crystal	symmetry	case	method	remark	result
Al(CH3CH(CH2)CH3)2Cl adsorbed on Al-terminated Al3Ti(110)	-	-	rev-vdW-DF2	some starts fell apart, so it may be short-lived	vibrational zero-point energy change accompanying adsorption -0.01 eV; net Bader charge of the adsorbate -1.02 e; adsorption-induced work function change at a coverage of one adsorbate per 1.87 nm² -0.08 eV; highest harmonic vibrational frequency of the adsorbate 3000 cm^-1
w-Al0.67Sc0.33N:B with B at 8.33% of cation sites	-	(0001) film, +2% epitaxial strain, one Al28Sc16B4N48 SQS supercell	GGA-PBEsol	the same calculation in r2SCAN+rVV10 missed its lab check	kt² 31.8 %
the gas-phase ion-pair formation e⁻ + TaMe2 → TaMe⁺ + CH3⁻ + e⁻	-	-	CCSD(T)//ωB97X-D3(BJ)	not checked against measurements; spin-contaminated	thermochemical threshold at 0 K 9.90 eV
the second intermediate in the aqueous cleavage of the Si-O bond of SiF2-O in the ring SiF2O(SiH2O)4 (a cluster model of SiO2) by F⁻	-	3 further explicit waters, etchant at 1 mol/L, associative path; at this point: adduct	B3LYP-D4/C-PCM	-	Si–O_LG distance (LG: leaving group) 1.752 Å
a-In–Ga–Zn–O with cation ratio In:Ga:Zn = 1:2:1	-	Ga atom (bonded to 4 O; to 5 O without the defect; 2.12 Å from the defect) at an O vacancy (charge +2; the missing O was bonded to 3 Ga; nearest metals Ga at 2.0 Å, Ga at 2.1 Å, Ga at 2.2 Å, Zn at 2.7 Å and Zn at 3.1 Å)	r²SCAN	such values missed their lab check; a learned potential made the glass; the sign means little, as η is near 1	C_Q(⁷¹Ga) 18.6 MHz; η (EFG) 0.93
gaseous RuOCl3	-	name: trichlorooxoruthenium	ωB97M-V//ωB97X-D3(BJ)	not checked against measurements	vertical ionization energy 10.21 eV; adiabatic ionisation energy 10.01 eV; vertical electron affinity 3.67 eV; adiabatic EA 4.09 eV; vertical detachment energy (VDE) of the anion 4.29 eV
gaseous Ir(EtCp)(CO)2	-	name: dicarbonyl(ethylcyclopentadienyl)iridium	ωB97M-V without VV10//ωB97X-D3(BJ)	not checked against measurements	static isotropic electronic polarizability α_iso 20.9 Å³
the aqueous conversion of [Mg(SO4)(H2O)5] (octahedral, singlet, ligand bound by 1 sulfuryl O) to [Mg(SO4)(H2O)4] (trigonal bipyramidal, singlet, ligand bound by 1 sulfuryl O)	-	balanced by liquid water; ligand, in any protonation state: sulfate	ωB97M-V/SMD//B3LYP-D4 with no outer waters	not checked against measurements	standard Gibbs free energy change at 25 °C 17.3 kJ/mol
P21/c monoclinic phase of HfO2 with N dopants at 3.12% of anion sites and charge-neutralizing O vacancies at 1.56% of sites	-	in-plane lattice fixed to that of the (111)-oriented polar phase under +2% biaxial strain, own lowest-energy orientation, Hf32O61N2 supercell	LDA	not checked against measurements	calculated bandgap (counting any defect levels) 3.30 eV
H-covered pseudomorphic Si0.75Ge0.25(001)-2×1 with the in-plane lattice of Si, film strain −1.0%	-	reaction Si2H6(g) + H* → SiH3* + SiH4(g) (exchange with a surface group; the molecule's Si atom gives one of its own H atoms to the leaving group, and takes the surface's) at a surface Si atom, in-plane supercell area 2.36 nm²	transition-state theory on rev-vdW-DF2//r²SCAN+rVV10	not checked against measurements; one random arrangement of the alloy	log10 k (s⁻¹) for barrier crossing from the adsorbed state, 800 °C 4.5
free-standing Hf0.5Zr0.5O2 slab (parent phase: monoclinic P21/c, orientation: (100), cation layers: 6)	-	Hf and Zr on alternating planes, each surface covered with 4 H2O per 27 Å² cell	r²SCAN+rVV10	not checked against measurements; some molecules are loosely bound and turn easily; sensitive to the arrangement of H	effective co-ordination number of cation layer 1, counting inwards from the face whose vacuum level is higher 6.8; effective co-ordination number of cation layer 2, counting inwards from the face whose vacuum level is higher 6.8; effective co-ordination number of cation layer 3, counting inwards from the face whose vacuum level is higher 6.7; effective co-ordination number of cation layer 4, counting inwards from the face whose vacuum level is higher 6.8; effective co-ordination number of cation layer 5, counting inwards from the face whose vacuum level is higher 6.8; effective co-ordination number of cation layer 6, counting inwards from the face whose vacuum level is higher 6.8
freestanding (110)-oriented cubic Fm-3m HfO2 thin film with a thickness of 12 cation layers	-	clean surface, symmetry-constrained	r²SCAN+rVV10	not checked against measurements; keeps its phase only while its symmetry is held; the k-mesh can miss a band edge	average bulk-based EA of the two surfaces 1.29 eV
methylated silica glass (SiCOH) with equal numbers of methyl groups and Si atoms (simulation cell Si22C22O33H66)	-	reaction Si-CH3 + NH3 → Si-NH2 + CH4 of one molecule with one Si-CH3 bond, activated complex formed at one 1.84 Å bond taken as typical, where the attacked silicon bonds to 3 O and 1 C and the departing carbon to 3 H and 1 Si, making angles of 109°, 111° and 113° with the bond	r²SCAN+rVV10	the glass is a bond-switching model	Bader atomic charge Q of the attacked silicon centre 3.16 e; partial charge (Bader) on the leaving C -0.47 e; q_Bader(N of the molecule) -1.49 e; Bader charge of the transferred hydrogen 0.49 e
interstitial hydrogen in amorphous indium gallium zinc oxide (In:Ga:Zn = 3:1:1)	-	N = 168 atoms, sample 6, EF − E_CBM = 0, with respect to ½H2	DD-PBE0	a learned potential made the glass; not checked against measurements	formation energy at the most stable site in charge state +1 -0.89 eV; formation energy E_f at the most favorable site for charge -1, with the -1 state restricted to the hydride 0.75 eV; formation energy E_f at the most favorable site for OH with two neighboring trapped electrons at charge -1 -0.32 eV
amorphous SiO2 with 1.4 free OH per nm²	-	etch step (*O)3Si(OH) + HF(g) → (*O)2SiF(OH) + *OH (HF breaking the Si-O back bond), at the Si that starts bonded to O at 1.62, O at 1.63, O at 1.65 and O at 1.66 Å, whose 1.66 Å bond breaks, 1.45 nm² cell	r²SCAN+rVV10	one patch of a glass that a learned potential made; one site of one small amorphous model; the surface is metastable, as it has a lower form	interatomic distance between the newly bonded Si and F atoms in the product 1.60 Å; interatomic distance between the newly bonded O and H atoms in the product 0.96 Å
adsorbed CH3OH on a ruthenium (0001) surface already covered with 1.3 ethylbenzene molecules per square nanometer	-	1.59 nm² cell, PhEt: ethylbenzene	RPBE//rev-vdW-DF2	the same calculation in rev-vdW-DF2 missed its lab check on clean surfaces; the clean surface's cell may differ in width	shift in adsorption energy vs. the clean surface (positive if weaker) 0.15 eV
platinum ad-atom on a single freestanding sheet of 2H-phase MoTe2	-	-	HSE	the defect holds the carrier little better than the perfect sheet does; the same atoms are lower as another defect; such values missed their lab check	charge-state transition level (0/-1) referenced to the VBM 1.68 eV; charge-state transition level (0/-1) under the CBM -0.11 eV; vacuum-aligned ε(0/-1) -3.54 eV
orthorhombic SnIrY	Pnma	at the r2SCAN equilibrium geometry, lattice constants ordered b < a < c	r²SCAN + SOC	-	a-axis ρ₀λ figure of merit in the constant-mean-free-path approximation 13.7 ×10⁻¹⁶ Ω m²; (ρ₀λ)_b, constant mean free path 16.6 ×10⁻¹⁶ Ω m²; resistivity–mean free path product for transport along c, constant-λ approximation 43.7 ×10⁻¹⁶ Ω m²; ρ×λ figure of merit (constant mean free path, from the isotropic average of the conductivity tensor) 19.3 ×10⁻¹⁶ Ω m²
clean TiN(100)	-	surface Ti atom (bonded to 5 N, and to N of the adsorbate; 0.1 Å below the adsorbate-free surface's top heavy atom) beside intact adsorbed imidazole, surface coverage 0.86 nm⁻²	r²SCAN ΔSCF on r²SCAN+rVV10 geometries	its lab check passed, but had no case like this; the hole is probably overscreened in this small cell	Ti 2p3/2 binding energy shift relative to the substrate peak 0.16 eV; relaxation contribution to the Ti 2p3/2 chemical shift with respect to the substrate peak -0.09 eV
pristine Co(0001)	-	full inhibitor layer of aniline (bound by aniline → C6H6N* + ½ H2), surface cell area 1.47 nm², 2.0 molecules nm⁻²	rev-vdW-DF2//r²SCAN+rVV10	r2SCAN+rVV10 missed its lab check on layers' densities and losses	reaction energy per molecule, averaged over the layer -1.19 eV; ΔE_rxn for re-adsorbing the most weakly bound molecule -0.99 eV
w-Ga0.75Sc0.25N:Gd with Gd at 12.5% of cation sites	-	unstressed, disorder represented by a single Ga30Sc12Gd6N48 quasirandom cell	GGA-PBEsol	not checked against measurements	ε⊥(0) relative to c at fixed strain 11.90; c-axis static dielectric constant, strain-clamped 16.00
gas-phase reaction NbCl5 + H2O → NbCl4(OH) + HCl	-	-	transition-state theory on r²SCAN-D4//PBE0-D3(BJ)	not checked against measurements; the barrier from the reactants' complex may be much higher	log10 k_eff (s⁻¹) per molecule at 100 Pa co-reactant pressure and 200 °C 2.4; log10 k_eff (s⁻¹) per molecule at 100 Pa co-reactant pressure and 300 °C 2.5; log10 k_eff (s⁻¹) per molecule at 100 Pa co-reactant pressure and 400 °C 2.6
the transition state of the gas-phase protolysis ZnCl2 + HCOOH → Zn(HCOO)Cl + HCl	-	singlet path	ωB97X-D3(BJ)	-	length of the forming H–Cl bond 1.32 Å; MBO of the forming H–Cl bond 0.86
4H-SiC	-	v_C-Si_C, 4H polytype, charge +1, spin 1/2, on the quasi-cubic site of C and the quasi-cubic site of C, about C1 symmetry, nucleus: Si with 3 C at 1.87 to 1.92 Å and 1 Si at 2.56 Å, 3.3 Å from the atom with the most spin	HSE	the isotropic part lacks core polarization	isotropic ²⁹Si hyperfine parameter A_iso -35.4 MHz; b(²⁹Si) (A∥ = a + 2b) -6.93 MHz